Within harmonic transition-state theory on optB88-vdW//rev-vdW-DF2, surface decomposition of CoCl2* to CoCl* + Cl* on the Si termination of CoSi2(111) (remark: the same calculation in rev-vdW-DF2 missed its lab check on barriers) is found to have a decadic logarithm of the forward rate coefficient in s⁻¹ at 200 °C of 10.0, a decadic logarithm of the forward rate coefficient in s⁻¹ at 300 °C of 10.5, a decadic logarithm of the forward rate coefficient in s⁻¹ at 400 °C of 10.8, a log10 of the reverse reaction rate per site in s⁻¹ at unit coverages and 300 °C of 10.2 and a log10 of the fraction of gas-phase collisions with the surface that lead to reaction at 300 °C of 0.0. Within ωB97M-V//ωB97X-D3(BJ), the gas-phase dissociative ionization e⁻ + AuS → Au⁺ + S + 2 e⁻ (remark: not checked against measurements; includes a large, rough spin-orbit shift) is found to have a thermochemical threshold at 0 K of 11.56 eV. An O atom (in C5MoO5; bonded to C; one of 5 alike) of reacted Mo(CO)6 (split into C5MoO5 (on Ge) and CO (on Ge)) on bare Ge(100) slab with p(2×2) dimer buckling (surface coverage 0.78 nm⁻²) was studied in r²SCAN+rVV10 (remark: other products may be lower), where its d(O–C) equals 1.14 Å and its height above the topmost non-hydrogen atom of the adsorbate-free surface equals 2.9 Å. Within hybrid DFT (HSE06), Sc on Si's site in diamond cubic Si (Fd-3m) (net spin 0 μB at charge +1 and 1 μB at charge 0, in a metastable form at charge +1) (remark: a lower electronic state was found; one charge would lose its carrier to a band; one vibration describes it poorly; such values missed their lab check) is found to have a S (q = +1, from the q = 0 geometry) of 15, a ħω_eff, charge state q = +1, along the +1/0 configuration coordinate of 13 meV, a S (q = 0, from the q = +1 geometry) of 20, a ħω_eff, charge state q = 0, along the +1/0 configuration coordinate of 11 meV and a FWHM at 0 K of the luminescence from electron capture by a centre of charge +1 of 0.07 eV. the reaction RhCl(PF3)2(g) + O2(g) → Rh(s) + 2 POF3(g) + 1/2 Cl2(g) was studied in ωB97M-V with measured sublimation enthalpies (remark: this method missed its lab check), where its change in enthalpy on reaction, ΔH, at 298 K equals -5.45 eV. the Ti monovacancy on the mixed Si–Ti termination of C49-phase TiSi2(001) (ideal truncation of the bulk crystal) was studied in PBEsol + transition-state theory with r²SCAN vibrations (remark: the same calculation in r2SCAN missed its lab check on pure metals' adatoms; a lower path may exist; a lower form of the defect may exist; this ideal face wouldn't be stable in equilibrium), where its log10[Dd (cm²/s)] along [100] at T = 300 °C equals -23.1. Rhenium on an aluminum site at a coherent twin boundary (CTB) on (111) in Al (Fm-3m) was studied in RPBE on rescaled r²SCAN geometries (VASP) (remark: not checked against measurements; the reference site may not be converged), where its segregation energy at the site closest to the fault plane (negative = bound) equals -0.024 eV. Within harmonic transition-state theory on optB88-vdW//rev-vdW-DF2, CH3C(C)C(CH3)CHO* → CH3C(C)C(CH3)CO* + H* on Ru(10-15) (remark: the same calculation in rev-vdW-DF2 missed its lab check on barriers) is found to have a decadic logarithm of the forward rate coefficient in s⁻¹ at 200 °C of 7.7, a decadic logarithm of the forward rate coefficient in s⁻¹ at 300 °C of 8.7, a decadic logarithm of the forward rate coefficient in s⁻¹ at 400 °C of 9.4 and a log10 of the reverse reaction rate per site in s⁻¹ at unit coverages and 300 °C of 4.1. Au on In's site in ZnInGaO4 (R3m) (ordered model, charge +2, no free-carrier scattering, averaged over directions) was studied in PBEsol (partly with r²SCAN force constants) + T-matrix and Boltzmann transport (remark: the same calculation in r2SCAN missed its lab check on dopants that give free carriers; the defect's scattering is probably a little low; the change in the bonds probably reaches beyond the atoms calculated; the real, disordered material conducts heat much less well), where its threshold defect concentration (10% decrease in lattice thermal conductivity κ_lat, 300 K) equals 5.5e+19 cm⁻³ and its threshold defect concentration (50% decrease in lattice thermal conductivity κ_lat, 300 K) equals 9.9e+20 cm⁻³. Within r²SCAN + Boltzmann transport with electron-phonon scattering, B2 LuZn (Pm-3m) (remark: this method missed its lab check on Hall coefficients for a constant mean free path; may not be converged) is found to have an ordinary low-field Hall coefficient RH at 295 K (negative for electrons) of -0.093 ×10⁻¹⁰ m³/C and a 295 K carrier Hall mobility (phonon scattering only) of 0.47 cm² V⁻¹ s⁻¹. Within PBE0-D3(BJ)/SMD//B3LYP-D4 with no outer waters, the aqueous conversion of [Sr(OH)2(H2O)6] (distorted square antiprismatic, singlet) to [Sr(OH)2(H2O)4] (trigonal prismatic, singlet) (balanced by liquid water) (remark: not checked against measurements) is found to have a standard free energy change ΔG° at 25 °C of 7.6 kJ/mol. Within r²SCAN+rVV10//rev-vdW-DF2, Hf(NH)Cl4 on Hf/N-terminated HfN(100) (remark: the same calculation in rev-vdW-DF2 missed its lab check; the program warned about an electronic state) is found to have a formation energy relative to Hf(s), HCl(g), NH3(g) and H2(g) of -12.24 eV. Within PBE0-D3(BJ), the gas-phase reaction WOI → WO + I (remark: not checked against measurements; spin-orbit coupling is treated only roughly; a ground state's spin is unsure) is found to have a ΔHr(T = 298 K) of 325.4 kJ/mol and a ΔS_rxn (298 K, 1 bar) of 87 J/(mol K). Within DFT (r2SCAN), the 11 O atoms (those within 4 Å of the defect) at interstitial H (charge -1; as H on metal; nearest metals Zn at 1.6 Å, Zn at 1.8 Å, Zn at 2.6 Å, Ga at 2.9 Å and Zn at 3.2 Å) in amorphous Ga-Zn oxide (Ga:Zn = 1:5) (remark: not checked against measurements; a learned potential made the glass; usually not the lowest form at this charge; without the cell's charged background, about 0.2 eV higher per unit of positive charge) is found to have an initial-state contribution to the mean oxygen 1s binding-energy shift from the same atoms in the absence of the defect of -0.24 eV. Within r²SCAN on r²SCAN+rVV10 geometries, Nb in place of Ga at the 180° domain wall on (21-30) in wurtzite GaN (an IDB* with a kink every 2½ cells, whose step moves those kinks, charge +2, one defect per 87 Å² of wall) (remark: not checked against measurements; uncorrected for its images' field, which can attract the wall) is found to have an energy barrier for the DW to step through the point defect, easy direction of motion of 0.704 eV, a barrier to the wall stepping through the defect in the less favorable direction of 0.708 eV, an Ea for domain-wall motion past the defect (overall, easy direction) of 1.333 eV and an Ea for domain-wall motion past the defect (overall, hard direction) of 1.333 eV. Within r²SCAN+rVV10, the reaction Si-O + HCl → Si-Cl + H-O of one molecule with one Si-O bond in fluorine-doped silicate glass (SiOF) with 7 at% F (Si36F8O68 supercell) (post-reaction structure for a 1.62 Å scissile bond chosen as representative, where the attacked silicon had 4 O ligands and the leaving oxygen bound 2 Si at 142° to the bond) (remark: the glass is a bond-switching model) is found to have a partial charge of the attacked silicon from Bader analysis of 3.19 e, a QTAIM charge of the leaving O atom of -1.46 e, a Bader charge of the molecule-derived Cl of -0.74 e and an AIM charge on the hydrogen atom being transferred of 0.66 e.